DFT results

individual Pd atom on the (211) surface of W; transition-state theory on RPBE with PBEsol's prefactor (remark: the same calculation in r2SCAN+rVV10 missed its lab check on barriers); rate per path of hopping in the easiest direction (25 °C) 3.1e+07 s⁻¹; rate per path of hopping in the easiest direction (100 °C) 2.7e+08 s⁻¹; rate per path of hopping in the easiest direction (250 °C) 3.1e+09 s⁻¹; rate per path of hopping in the easiest direction (400 °C) 1.2e+10 s⁻¹
hafnium disilicide (HfSi2) [Cmcm], decohesion between adjacent (010) planes, C49 structure, axes c < a < b, with a stepped cut in a cell of 3.64 × 7.31 Å; PBEsol on rescaled r²SCAN geometries (remark: not checked against measurements); relaxed work of separation (both faces together, for the lowest structure found in r2SCAN) 3.75 J/m²
c-elemental silicon, B_i, spin state with total moment 1 μB for defect charge 0 and 0 μB for defect charge -1; hybrid DFT (HSE06) (remark: one charge is never the lowest (negative U)); mass-weighted displacement ΔQ between the charge states (0/-1) 2.18 amu^½ Å; largest displacement of an atom between the charge states (0/-1) 0.26 Å
clean (110) surface of molybdenum, C atom (in CH3; bonded to 3 H, and to 3 Mo of the surface) of the adsorbed product of the step Pt(MeCp)Me3 → Pt(MeCp)Me2* + Me*, adsorption density 0.89 nm⁻²; r²SCAN ΔSCF on r²SCAN+rVV10 geometries (remark: its lab check passed, but had no case like this; the product may have lower forms); core-level C 1s binding energy (from the Fermi level, calibrated to one measured line) 284.12 eV
Si(CH3)2(a) → SiCH3(a) + CH3(a) on the iridium (111) surface; r²SCAN+rVV10//rev-vdW-DF2 (remark: the same calculation in rev-vdW-DF2 missed its lab check); activation barrier from the adsorbed reactant 0.12 eV
gas-phase ligand exchange Rh(C2H4)2(acac) + AlH3 → RhH(C2H4)2 + AlH2(acac), acac: acetylacetonate; PW6B95-D3(BJ)//ωB97X-D3(BJ) (remark: not checked against measurements); transition-state enthalpy at 298 K (relative to the separated reactants, singlet path, step 2 of 2) -156.6 kJ/mol
transition state of the gas-phase oxidative addition WCp2 + SiH4 → WH(SiH3)Cp2, singlet pathway; ωB97X-D3(BJ) (remark: spin-contaminated); magnitude of the imaginary frequency 282 cm-1; total Hirshfeld charge on the first reactant's atoms 0.02 e; magnitude of the net spin population on the first reactant's atoms 0.07
[Hf(C2O4)(OH)4]²⁻ in aqueous solution, distorted octahedral, singlet, ligand bound by 2 carboxyl O; ligand, in any protonation state: oxalate; B3LYP-D4/C-PCM with no outer waters; O-H bond length of the most positive H 0.966 Å; zero-point energy 192.6 kJ/mol; coordination number of Hf 6
polar orthorhombic (Pca21) Hf0.5Zr0.5O2 with Gd on 6.25% of the cation sites and compensating vacancies on 1.56% of the O sites, fully relaxed Hf15Zr15Gd2O63 supercell, one special quasi-random structure; hybrid DFT (HSE06) (remark: not checked against measurements); mean optical permittivity 4.50
Pca2₁ HfO2 with La on 6.25% and Mo on 3.12% of the cation sites, unstressed, one Hf29La2MoO64 special quasi-random structure, single-domain, long axis labelled 1, positive 3 along the polarization relative to the fluorite parent phase; r²SCAN+rVV10 (remark: not checked against measurements); piezoelectric constant e33 -1.68 C/m²; piezoelectric constant e31 -2.22 C/m²; piezoelectric constant e32 -1.65 C/m²; piezoelectric constant e15 -0.29 C/m²; piezoelectric constant e24 0.66 C/m²
bare Co(0001), N atom (in C2H6N; bonded to 2 C, and to 2 Co of the surface) of the adsorbed product of the step SiMe3* → SiMe2* + Me* (earlier: SiMe3(NMe2) dissociates at its bond to NMe2), coverage 1.19 per nm²; PBEsol ΔSCF on r²SCAN+rVV10 geometries (remark: its lab check passed, but had no case like this; the product may have lower forms); core-level N 1s binding energy (from the Fermi level, calibrated to one measured line) 398.19 eV
amorphous HfO2 with 6.7×10¹⁴ OH/cm², reaction O-H* + HfCp2Cl2 → O-Hf(C5H5)Cl2* + CpH (HfCp2Cl2 = dichlorobis(cyclopentadienyl)hafnium), 1.19 nm² periodic slab, gas held at 10 Pa; transition-state theory on HSE06-D3(BJ)//r²SCAN+rVV10 (remark: r2SCAN+rVV10 missed its lab check on sticking probabilities; one patch of a glass that a learned potential made; with estimated vibrations); log10 of the rate constant of the reaction from the adsorbed state in s⁻¹ (250 °C) 3.2
zinc blende GaN with Gd on 25% of the cation sites, stress-free, one quasi-random Ga36Gd12N48 cell; DFT (r2SCAN) (remark: not checked against measurements); energy relative to the wurtzite phase 74.2 meV per formula unit
bixbyite-type In2O3(111) prehydroxylated with 3.4 OH/nm² in bridge sites, after uptake of 3.4 HCl/nm², simulation cell with a 1.78 nm² cross-section parallel to the surface; RPBE//r²SCAN+rVV10 (remark: a rebuilt layer, which a real surface needn't reach); shift of the vacuum level from the unmodified surface (against the potential deep in the slab) 1.53 eV
amorphous InGaZnO4, O atom (bonded to 1 In, 1 Ga and 2 Zn; 3.55 Å from the defect) at an O vacancy holding two H (charge +2; as one H on metal and a hydroxyl; the missing O was bonded to 1 In, 1 Ga and 1 Zn; nearest metals Ga at 1.8 Å, In at 2.4 Å, Zn at 2.5 Å, Zn at 3.0 Å and Ga at 3.6 Å); LAK on r²SCAN geometries (remark: such values missed their lab check; a learned potential made the glass); quadrupole coupling C_Q of ¹⁷O 1.71 MHz
Si46N32C26H28 model of a-SiCN:H at 21 at% H, one He atom, TS, one cell's bottleneck, 10 Si/6 C/4 N ring, center 1.73 Å from nearest pristine-glass atom, min. contact 1.93 Å (He–H); r²SCAN+rVV10 (remark: the glass is a bond-switching model); Bader charge of He -0.02 e; largest displacement of an atom of the glass 0.23 Å; strain energy of the glass 0.04 eV